First-principles data

compound  symmetry  system  theory  band gap of the bands used, in HSE06 with spin-orbit coupling [eV]
hexagonal delafossite CuO₂Sc  -  temperature: 300, bands: hse06, carriers: holes, doping: 19  r2SCAN's bands fitted to HSE06's (with spin-orbit coupling)  3.66
Be₄CdTe₅  I4̄  temperature: 900, bands: hse06, carriers: electrons, doping: 19  r2SCAN's bands fitted to HSE06's (with spin-orbit coupling)  2.54
AlCdSbSe  Pmn2₁  temperature: 600, bands: hse06, carriers: holes, doping: 19  r2SCAN's bands fitted to HSE06's (with spin-orbit coupling)  1.41
perovskite InLaO₃  -  -  r2SCAN's bands fitted to HSE06's (with spin-orbit coupling)  4.31
stannite Cu2CdSiTe4  I-42m  -  r2SCAN's bands fitted to HSE06's (with spin-orbit coupling)  1.10
GeNa₂O₃  Cmc2₁  -  r2SCAN's bands fitted to HSE06's (with spin-orbit coupling)  4.89
Sr2CaP2  Cmc21  -  r2SCAN's bands fitted to HSE06's (with spin-orbit coupling)  2.10
Bi₂SrTe₄  R3̄m  -  r2SCAN's bands fitted to HSE06's (with spin-orbit coupling)  0.09
GeMgNa₂O₄  Pc  -  r2SCAN's bands fitted to HSE06's (with spin-orbit coupling)  5.16
Li2SiS3  Cmc21  -  r2SCAN's bands fitted to HSE06's (with spin-orbit coupling)  4.13
CuO₃Ta  C2/m  temperature: 300, bands: hse06, carriers: electrons, doping: 19  r2SCAN's bands fitted to HSE06's (with spin-orbit coupling)  2.91
MgTe₃Zn₂  Imm2  -  r2SCAN's bands fitted to HSE06's (with spin-orbit coupling)  2.27
CdMg₂Te₅Zn₂  I4̄m2  -  r2SCAN's bands fitted to HSE06's (with spin-orbit coupling)  2.03
ZB InP  -  -  r2SCAN's bands fitted to HSE06's (with spin-orbit coupling)  1.33
In₃S₆Sc  I4₁/amd  temperature: 900, bands: hse06, carriers: holes, doping: 19  r2SCAN's bands fitted to HSE06's (with spin-orbit coupling)  1.80
MgO₃Zr  R3c  -  r2SCAN's bands fitted to HSE06's (with spin-orbit coupling)  6.44
Bi2ScS4Cl  C2/m  -  r2SCAN's bands fitted to HSE06's (with spin-orbit coupling)  1.97
Cu₂GeS₄Sr  I4̄2m  -  r2SCAN's bands fitted to HSE06's (with spin-orbit coupling)  1.87
Be₂MgTe₃  Cc  -  r2SCAN's bands fitted to HSE06's (with spin-orbit coupling)  2.47
chalcopyrite AlCuTe₂  -  temperature: 900, bands: hse06, carriers: electrons, doping: 19  r2SCAN's bands fitted to HSE06's (with spin-orbit coupling)  2.02
rock-salt SrTe  Fm3̄m  -  r2SCAN's bands fitted to HSE06's (with spin-orbit coupling)  2.15
chalcopyrite CuGaTe2  I-42d  -  r2SCAN's bands fitted to HSE06's (with spin-orbit coupling)  1.17
tetradymite (Bi₂STe₂)  R3̄m  temperature: 600, bands: hse06, carriers: holes, doping: 19  r2SCAN's bands fitted to HSE06's (with spin-orbit coupling)  0.18
GaSe₃Tl  P2₁/c  -  r2SCAN's bands fitted to HSE06's (with spin-orbit coupling)  2.13
O₃YZr  C2  -  r2SCAN's bands fitted to HSE06's (with spin-orbit coupling)  1.19
Ba3Hf2O7  I4/mmm  -  r2SCAN's bands fitted to HSE06's (with spin-orbit coupling)  5.17
Cd₇MgO₈  P3m1  -  r2SCAN's bands fitted to HSE06's (with spin-orbit coupling)  1.44
AgPS  Pnma  -  r2SCAN's bands fitted to HSE06's (with spin-orbit coupling)  0.88
In₂STe₂  Imm2  -  r2SCAN's bands fitted to HSE06's (with spin-orbit coupling)  1.63
BaCu₂O₂  I4₁/amd  -  r2SCAN's bands fitted to HSE06's (with spin-orbit coupling)  2.70
Th3P4-type Hf₃N₄  -  -  r2SCAN's bands fitted to HSE06's (with spin-orbit coupling)  1.83
Ga₂GeTe  I4̄2d  temperature: 600, bands: hse06, carriers: electrons, doping: 19  r2SCAN's bands fitted to HSE06's (with spin-orbit coupling)  1.00